Calculated properties

Q: What does Meep, on r2SCAN+U with the gap of HSE06 give for stoiberite (Cu$_{5}$V$_{2}$O$_{10}$) (gap: HSE06, wavelength: 193, period: 100, width: 30, height: 75)?
A: The polarization extinction ratio (PER) of the wire grid at 193 nm is 16.3 dB and the pass-axis transmittance of the wire grid at 193 nm is 53 %.

Task: estimate the r2SCAN0 result for Ba$_{2}$HoNbO$_{6}$ in Fm$\bar{3}$m, cubic (remark: without LO-TO splitting).
Answer: highest-frequency Γ mode without LO–TO splitting 844 cm⁻¹

Task: estimate the HSE06 result for TlLaO$_{3}$ in P2$_{1}$/m, monoclinic.
Answer: calculated min. direct gap 2.93 eV, crystal density 7.13 g/cc and E$_{compound}$ − E$_{competing}$ phases 57 meV/atom

Q: What does r2SCAN+rVV10 with independent particles and HSE06's gap, where absorption reaches 1 per μm give for K2LiNbSe4 in Fddd?
A: The photon energy at which the absorption coefficient reaches 1 μm⁻¹ is 2.72 eV.

Task: estimate the r2SCANh result for InAsTe3 in P21/m.
Answer: net magnetization 0.0 μB per atom

Q: What does r2SCAN0 give for BaZnO$_{2}$ in P3$_{1}$21, trigonal?
A: The static dielectric constant κ is 12.

Task: estimate the r2SCAN+rVV10 result for ZnTe in F-43m.
Answer: bulk elastic modulus 52 GPa
When ZnTe (F-43m) is measured, the bulk modulus is 50 GPa.

Task: estimate the Boltzmann equation in r2SCAN result for BaZnOS in Cmcm, orthorhombic.
Answer: fractional contribution of intermode tunnelling to κ$_{ph}$ at T = 300 K from the phonon Boltzmann equation in r2SCAN 4.82 %, κ$_{L}$,max/κ$_{L}$,min at 300 K (r2SCAN, BTE) 1.60, lattice thermal conductivity along the least conductive direction at 300 K (r2SCAN) 2.56 W m-1 K-1, average phonon linewidth-to-frequency ratio at 300 K from the Boltzmann transport equation with r2SCAN 3.14 % and directionally averaged lattice thermal conductivity κ$_{L}$ at 300 K from the r2SCAN phonon BTE 3.33 W m-1 K-1

Q: What does r²SCAN give for the (100) surface of Mo$_{3}$Fe$_{3}$C in Fd$\bar{3}$m, cubic?
A: The specific surface energy is 3.1 J/m^2.

Q: What does r²SCAN give for SrTiN$_{2}$ in P4/nmm, tetragonal?
A: The volume per atom is 14 Å³/atom.

Q: What does r2SCAN+rVV10, for the best-conducting or the mean polarisation give for Sc3C2 in R-3m (remark: above a zero of ε1 at 0.56 eV that is too damped to count)?
A: The lowest plasmon energy ħω_p (highest-conductivity or averaged polarization) is 6.55 eV.

Task: estimate the r²SCAN result for Co$_{6}$H in P$\bar{3}$1m, trigonal.
Answer: net magnetization 1.5 μB per atom

Task: estimate the phonons at Γ and the response to a field (r2SCAN) result for AgGa$_{2}$AsSe$_{2}$ in I$\bar{4}$m2, tetragonal.
Answer: AMSET input static dielectric constant ε$_{0}$ 12.3 and effective phonon energy for polar optical scattering 25 meV

Task: estimate the r2SCAN+rVV10 result for Cd2Ge2Sb3P in C2.
Answer: κ$_{ph}$,a (300 K, r2SCAN BTE) 4.05 W m-1 K-1, lattice thermal cond. κ$_{latt}$ ∥ b (T = 300 K, r2SCAN, Boltzmann eq.) 4.41 W m-1 K-1, c-axis phonon thermal conductivity κ$_{ph}$ at T = 300 K (Boltzmann transport equation, r²SCAN meta-GGA) 4.16 W m-1 K-1, Λ at κ$_{cum}$/κ$_{L}$ = 0.5 (r2SCAN phonon BTE, 300 K) 101.4 nm, isotope-pure κ$_{ph}$ at T = 300 K, averaged over directions (BTE, r2SCAN) 4.21 W m-1 K-1 and four-phonon scattering rate of heat-carrying phonons normalized to their total rate at 300 K (Boltzmann equation, r2SCAN functional) 15.9 %

Q: What does strained cells' levels (r2SCAN, without spin-orbit coupling) give for ordered ZnTe$_{0.8}$S$_{0.2}$ in I$\bar{4}$, tetragonal (temperature: 900, bands: hse06, carriers: electrons, doping: 19)?
A: The electron DP constant is 7.0 eV.

Q: What does r²SCAN give for the (20$\bar{2}$1) surface of Sr$_{3}$Pd$_{2}$P$_{3}$ in P$\bar{6}$2m, hexagonal?
A: The specific surface energy is 0.9 J/m^2.

Task: estimate the r²SCAN result for Pb$_{7}$Zr$_{3}$O$_{20}$ in Cmmm, orthorhombic.
Answer: high-frequency relative permittivity 5.82, wavenumber of the lowest optical phonon at the Γ point 48 cm⁻¹, highest zone-centre vibrational frequency including the LO shift 691 cm⁻¹ and mean wavenumber of the polar vibrational modes 223 cm⁻¹

Task: estimate the PBEsol result for ZnO.
Answer: lowest principal piezoelectric d coefficient (E ∥ polar axis) -6.0 pC/N, maximum thickness-shear electromechanical coupling coefficient k² 13.1 %, maximum effective transverse piezoelectric coefficient e$_{31}$,f 1.30 C/m² and maximum piezoelectric energy-harvesting FOM (e$_{31}$,f)²/(ε_0ε_r) 16.2 GPa

Q: What does HSE06 without spin-orbit coupling, at 300 K give for Ba2SrUO6 in P21/c (carriers: electrons)?
A: The electron density-of-states effective mass (HSE06 without spin-orbit coupling) is 24.59 m0.

Q: What does r2SCAN+U give for ilmenite-type NiMnO$_{3}$ in R$\bar{3}$, rhombohedral?
A: The max. atomic moment is 2.57 μ_B, the J$_{s}$ is 0.25 T and the ferromagnetic stabilization energy relative to the lowest competing magnetic order is -62 meV per magnetic atom.
Measurements on it find an ordered moment of 2.2 μB (for Mn, neutron diffraction) and a saturation magnetisation of 0.126 T (ilmenite, 298 K).

Q: What does HSE06 give for LiV$_{3}$O$_{6}$ in R3, rhombohedral?
A: The calculated min. direct gap is 1.32 eV.

Task: estimate the r2SCAN+rVV10 result for HgSnSe in Cmme, orthorhombic.
Answer: current spin polarization P (majority minus minority) 0.00 %, root-mean-square Fermi speed ⟨v_F²⟩^(1/2) 9.46 10⁵ m/s, lowest Drude plasma frequency in any crystal direction 2.90 eV, ρλ product 44.9 10⁻¹⁶ Ω m², ρλ along the best axis 32.8 10⁻¹⁶ Ω m² and worst-axis ρλ product 55.4 10⁻¹⁶ Ω m²

Q: What does rev-vdW-DF2 give for CsPN$_{2}$ in C2/c, monoclinic?
A: The net magnetization is 0.0 μB per atom.

Q: What does r2SCAN with the gap of HSE06, with independent particles give for Ba$_{2}$PrSbO$_{6}$ in R$\bar{3}$, rhombohedral?
A: The thin-film extinction coefficient (k) at λ = 193 nm is 0.10 and the real part of the film's complex refractive index at 193 nm is 2.74.